1. Ru₂TaZr (space group P4/mmm), (100) surface: DFT-r2SCAN specific surface energy 1.99 J m⁻²
2. Pt₇Rh₉Ta₄ (space group Pm), (001) surface: DFT-r2SCAN specific surface energy 2.40 J m⁻²
3. AlRe₄Ta₂W (space group I4/mmm), (114) surface: DFT-r2SCAN specific surface energy 3.23 J m⁻²
4. Ag₁₅AlCd₈Ge₇MgSe₃₂ (space group P1), (101̄) surface: DFT-r2SCAN specific surface energy 0.33 J m⁻²
5. WP (space group I41md), (112) surface: DFT-r2SCAN specific surface energy 1.70 J m⁻²
6. Ir₃Sn₇ (space group Im3̄m), (211) surface: DFT-r2SCAN specific surface energy 0.74 J m⁻²
7. AgPd₂Zr₆ (space group I4/mmm), (109) surface: DFT-r2SCAN specific surface energy 1.61 J m⁻²
8. C₄Hf₂NbTa (space group R3̄m), (011̄8) surface: DFT-r2SCAN specific surface energy 1.71 J m⁻²